Simulation summary

Formula; Space group; System; Functional; Remark; Result
cubic iridium; Fm-3m, No. 225; C-N interstitial pair, supercell of 108 sites, d(C–N) = 2.16 Å, 3 host neighbors in common, CN(C–Ir) = 6, CN(N–Ir) = 4; RPBE on rescaled r2SCAN geometries; "not checked against measurements; may not be converged with the cell's size"; binding energy Eb (positive values indicate an attractive interaction) -1.249 eV
Cu; Fm-3m; W-O pair (W on Cu's site and interstitial O), 108-site supercell; RPBE on rescaled r2SCAN geometries; not checked against measurements; Eb of the most stable configuration found (Eb > 0 for attraction) 0.726 eV